{"compound": "clean Rh(111)", "system": "F atom (bonded to Ta, and to Rh of the surface; one of 2 alike) of intact adsorbed TaF5, surface concentration Γ = 1.01 nm⁻²", "method": "r2SCAN on r2SCAN+rVV10 geometries", "ground-state partial charge on F from Bader analysis [e]": -0.69, "Bader charge on core-ionised F, counting the hole's positive charge [e]": -0.03, "adsorbate's uptake of Bader electrons in response to core ionisation (overstates the charge transfer)": 0.47}
{"compound": "(101) surface of α-cristobalite SiO₂ with a single-silanol density of 4.9 nm⁻²", "system": "F atom (bonded to Ge) of intact adsorbed GeF4, surface concentration Γ = 0.61 nm⁻²", "method": "r2SCAN on r2SCAN+rVV10 geometries", "remark": "at best metastable, as a reacted form is lower", "ground-state partial charge on F from Bader analysis [e]": -0.70, "Bader charge on core-ionised F, counting the hole's positive charge [e]": 0.05, "adsorbate's uptake of Bader electrons in response to core ionisation (overstates the charge transfer)": 0.07}
{"compound": "hydroxyl-covered monoclinic HfO₂(1̄11) with OH densities of 2.3 nm⁻² (terminal) and 2.3 nm⁻² (bridging)", "system": "F atom (bonded to C; one of 5 alike) of intact adsorbed hexafluoroacetylacetone (enol), surface concentration Γ = 0.76 nm⁻²", "method": "r2SCAN on r2SCAN+rVV10 geometries", "remark": "at best metastable, as a reacted form is lower; a bond of the surface opens", "ground-state partial charge on F from Bader analysis [e]": -0.66, "Bader charge on core-ionised F, counting the hole's positive charge [e]": 0.07, "adsorbate's uptake of Bader electrons in response to core ionisation (overstates the charge transfer)": 0.17, "initial-state ΔBE(F 1s) range across like atoms (max − min) [eV]": 0.14}
{"compound": "half-monolayer (2×1) phase of O in triply coordinated sites on Mo(110)", "system": "F atom (bonded to Si; F-Si 1.61 Å) of intact adsorbed SiF4, surface concentration Γ = 0.89 nm⁻²", "method": "r2SCAN on r2SCAN+rVV10 geometries", "remark": "partly dissociated, with a bond stretched by over 18%; at best metastable, as a reacted form is lower", "ground-state partial charge on F from Bader analysis [e]": -0.83, "Bader charge on core-ionised F, counting the hole's positive charge [e]": -0.01, "adsorbate's uptake of Bader electrons in response to core ionisation (overstates the charge transfer)": 0.18}